At the OFR2 level, Au2 V1 in Cmcm shows a DOS near E_F (about ±0.4 eV) of 0.799 states/eV per atom, a spin polarisation near the Fermi level of 63.83 % and a maximum local spin moment of 1.734 Bohr magnetons.
According to PBEsol, Sb substituting for Sn in Au7AgIn2Sn2 in C2/m (1 in 4) (remark: doubtful) has a DOS near E_F (about ±0.4 eV) of 0.337 states/eV per atom.
According to LDA, Zn substituting for Al in ZrCuAl2 in P4/mmm (1 in 16) has a DOS near E_F (about ±0.4 eV) of 0.431 states/eV per atom.
At the r²SCAN+SOC level, Ba_Sr in Pt4 Sr3 Zn4 in I-43m (16.7% Ba-doped) shows a DOS near E_F (about ±0.4 eV) of 0.355 states/eV per atom.
According to r²SCAN+SOC, Te_P in Ga1 In3 P1 Sb3 in R3m (1/4 substitution) has a DOS near E_F (about ±0.4 eV) of 0.134 states/eV per atom.
According to r²SCAN+rVV10, Mn_Ti (3-fold site) in Ga1 N2 Ti3 in P6_3/mmc (1/24 substitution) has a DOS near E_F (about ±0.4 eV) of 0.453 states/eV per atom, a spin polarisation near the Fermi level of -1.69 %, a total spin moment m_s of the cell of 2.936 Bohr magnetons and a maximum local spin moment of 3.530 Bohr magnetons.
According to GFN1-xTB (tight binding), V_C^× in C1 Ge5 Si2 in Cmm2 (cell size N_atoms = 32) (remark: doubtful: a label or description may not fit the structure that was computed) has a DOS near E_F (about ±0.4 eV) of 0.359 states/eV per atom.
At the HSE06 level, C2 Pt1 U2 in I4/mmm shows a DOS near E_F (about ±0.4 eV) of 0.486 states/eV per atom, a spin polarisation near the Fermi level of 49.53 % and a maximum local spin moment of 1.386 Bohr magnetons.
According to SOGGA, NiAu4Sn10 in R-3m has a DOS near E_F (about ±0.4 eV) of 0.469 states/eV per atom.
At the MS-B86bl level, Al1 Pd2 Sc1 Sr1 in I-4m2 shows a DOS near E_F (about ±0.4 eV) of 0.665 states/eV per atom.
According to HSE06, Ga_Sn (10-fold site) in Pt2 Sn3 in P6_3/mmc (4.17% Ga-doped) (remark: doubtful: differences from other cells or methods may come from unequal k-meshes, smearings or other settings) has a DOS near E_F (about ±0.4 eV) of 0.257 states/eV per atom.
At the r²SCAN+SOC level, Ti_W in beta-WB in Cmcm (1/14 substitution) shows a DOS near E_F (about ±0.4 eV) of 0.350 states/eV per atom.
At the r²SCAN level, Sr_i^× in Cr2 Fe1 O8 Sr1 in P-3m1 (cell size N_atoms = 36) (remark: doubtful) shows a DOS near E_F (about ±0.4 eV) of 0.284 states/eV per atom, a spin polarisation near the Fermi level of -99.61 %, a total spin moment m_s of the cell of 10 Bohr magnetons and a maximum local spin moment of 3.736 Bohr magnetons.
According to r²SCAN, Ag1 Au3 Ca4 Pb8 in I-42m has a DOS near E_F (about ±0.4 eV) of 0.442 states/eV per atom and an energy relative to the composition-weighted average of CaAgPb2 and CaAuPb2 in their P4/nmm forms of -1.259 meV/atom.
According to MS-B86bl, Pb_Ag (site 3 of 4) in Ag2 Pt3 in P1 (1/12 substitution) has a DOS near E_F (about ±0.4 eV) of 0.776 states/eV per atom.
According to PBEsol, Zr_Ta in K3 O9 Sc1 Ta2 in P-3m1 (1/6 substitution) has a DOS near E_F (about ±0.4 eV) of 0.642 states/eV per atom.
At the WC level, Se substituting for Te in Hf3Te in P1 (1 in 8) shows a DOS near E_F (about ±0.4 eV) of 0.687 states/eV per atom.
At the rVV10 level, V_Ni^× in Fe3 Ni1 in R-3m (cell size N_atoms = 32) shows a DOS near E_F (about ±0.4 eV) of 1.042 states/eV per atom, a spin polarisation near the Fermi level of -32.39 %, a total spin moment m_s of the cell of 64.76 Bohr magnetons and a maximum local spin moment of 2.527 Bohr magnetons.
According to BEEF-vdW, Co2 Ni1 W1 in P4/mmm has a DOS near E_F (about ±0.4 eV) of 0.860 states/eV per atom.
At the r²SCAN level, Fe2 Mn2 Pd3 in Imm2 (remark: doubtful: it relaxed to a cell whose proportions differ from the given one's by over 8%) shows a DOS near E_F (about ±0.4 eV) of 0.538 states/eV per atom, a spin polarisation near the Fermi level of -38.31 % and a maximum local spin moment of 3.977 Bohr magnetons.
At the PBEsol level, Pt_Ni (site 3 of 4) in Fe2 Ni9 Pd1 in P4/mmm (1/36 substitution) shows a DOS near E_F (about ±0.4 eV) of 1.035 states/eV per atom, a spin polarisation near the Fermi level of -52.96 %, a total spin moment m_s of the cell of 46.11 Bohr magnetons and a maximum local spin moment of 2.861 Bohr magnetons.
At the r²SCAN level, Al1 Cu1 Zr1(11-20) in P-6m2 (4.2 Å slab) shows a DOS near E_F (about ±0.4 eV) of 1.059 states/eV per atom.
At the PBEsol level, V_N^× (next to 3 Hf and 3 Zr) in Hf1 Mo1 N3 Zr1 in P6_3mc (cell size N_atoms = 48) shows a DOS near E_F (about ±0.4 eV) of 0.497 states/eV per atom.
According to HSE06, V_Nb^× in Ge1 Nb1 Pt1 in P-6m2 (cell size N_atoms = 36) has a DOS near E_F (about ±0.4 eV) of 0.418 states/eV per atom.